Simulation summary

According to r2SCAN+rVV10, TaCrScO7 (space group P-3m1) has a mass density of 4.51 g/cm^3, an energy above the convex hull of competing phases of 155 meV per atom and a cohesive energy (E_coh) of 6.27 eV atom⁻¹. According to r2SCAN+rVV10, Al2Se3 (space group C2/m) (ISPIN = 1) has a mass density of 3.74 g/cm^3 and a cohesive energy (E_coh) of 4.06 eV atom⁻¹. Experiment gives Al2Se3 (defect wurtzite, P63mc) a density of 3.91 g/cm³. Experiment gives Al2Se3 (phase not stated) a cohesive energy of 3.93 eV per atom (heats of formation). At the GGA-PBEsol level, Al8Fe3Mn (space group P42/mnm) shows a mass density of 4.81 g/cm^3, an energy above the convex hull of competing phases of 18 meV per atom and a DOS at EF of 0.27 per eV per atom. According to r²SCAN, Pd3AgH4 (space group Fm-3m) has a mass density of 9.09 g/cm^3, an energy above the convex hull of competing phases of 36 meV per atom, a cohesive energy (E_coh) of 3.12 eV atom⁻¹ and a DOS at EF of 0.25 per eV per atom. At the r²SCAN level, ScZn2Ga (space group Cm) shows a mass density of 6.02 g/cm^3, an energy above the convex hull of competing phases of 84 meV per atom, a cohesive energy (E_coh) of 2.84 eV atom⁻¹ and a DOS at EF of 0.40 per eV per atom. At the r²SCAN level, La2HfO4 (space group Pnma) shows a mass density of 6.63 g/cm^3, an energy above the convex hull of competing phases of 113 meV per atom and a cohesive energy (E_coh) of 7.03 eV atom⁻¹. At the r²SCAN level, TiBN2 (space group P21) shows a mass density of 4.09 g/cm^3, an energy above the convex hull of competing phases of 67 meV per atom, a cohesive energy (E_coh) of 6.71 eV atom⁻¹ and a DOS at EF of 0.22 per eV per atom. According to r²SCAN, Al3FeN4 (space group P3m1) has a mass density of 3.76 g/cm^3, an energy above the convex hull of competing phases of 34 meV per atom and a cohesive energy (E_coh) of 5.55 eV atom⁻¹. According to r2SCAN+rVV10, GaPt2Se5F (space group Pm) has a mass density of 7.31 g/cm^3, an energy above the convex hull of competing phases of 63 meV per atom and a cohesive energy (E_coh) of 4.09 eV atom⁻¹. According to r²SCAN, UAgSmO5 (space group Pca21) has a mass density of 7.96 g/cm^3 and an energy above the convex hull of competing phases of 16 meV per atom. At the r²SCAN level, Pt2O3 (space group Cmce) shows a mass density of 12.89 g/cm^3, an energy above the convex hull of competing phases of 15 meV per atom and a cohesive energy (E_coh) of 4.55 eV atom⁻¹. At the r²SCAN level, Sn3Sc2Ba (space group P-1) shows a mass density of 5.48 g/cm^3, an energy above the convex hull of competing phases of 75 meV per atom, a cohesive energy (E_coh) of 3.99 eV atom⁻¹ and a DOS at EF of 0.48 per eV per atom.